Calculations on atomic H adsorbed on Si-terminated tetragonal MoSi2(112) precovered with 3.2 CH per nm² (1.24 nm² cell) with optB88-vdW//rev-vdW-DF2 (remark: the same calculation in rev-vdW-DF2 missed its lab check on clean surfaces) yield an E_form (ref. H₂(g)) of -0.71 eV and a weakening of adsorption relative to the clean surface (positive if weaker) of -0.17 eV.